First-principles data

We ran AFQMC on the volume (against r2SCAN) on tetragonal ordered Mg0.25Cd0.25Zn0.5Se [I-42m, tetragonal] and found that its AFQMC volume correction is -1.1 %.
We ran r2SCAN on a (0001)-oriented trigonal SrAlIO6 surface [P312, trigonal] and found that its surface formation energy is 1.09 J m⁻².
When SiSeS [P21/c] is calculated with r2SCAN, the total magnetic moment per atom is 0.00 μ_B/atom.
We ran HSE06 on BaTiN2 [P4/nmm] and found that its computed direct band gap is 1.99 eV.
When Cu4SnS4 [Pnma] is calculated with r2SCAN, the total magnetic moment per atom is 0.00 μ_B/atom.
We ran r2SCAN+U on tetragonal K2NaVOF5 [I4mm, tetragonal] and found that its E_form is -3.06 eV atom⁻¹.
When a (101)-oriented tetragonal Zn2SiTe4 surface [I-42m, tetragonal] is calculated with r2SCAN+rVV10, the ionisation energy is 5.43 eV.
We ran r2SCAN on monoclinic ZnNi2O3(O2) [C2/m, monoclinic] and found that its bulk modulus B_0 is 97 GPa.
We ran r2SCAN on rhombohedral BiMg2FeO6 [R3, rhombohedral] and found that its average volume per atom is 11.2 Å^3/atom.
We ran r2SCAN on tetragonal FeBe [P4/mmm, tetragonal] and found that its largest atomic magnetic moment is 2.38 μB, its absolute DOS spin polarization at E_F is 48 % and its energy by which FM order is favored over the best competing order is 58 meV per magnetic atom.
When a (10-11)-oriented NiAs-type manganese antimonide surface is calculated with r2SCAN, the surface formation energy is 0.79 J m⁻².
When HfZr3N [Pmn21] is calculated with the RPA on formation and cohesion (on r2SCAN's orbitals) (remark: from hcp Zr), the RPA energy of formation ΔE_f is -0.766 eV atom⁻¹.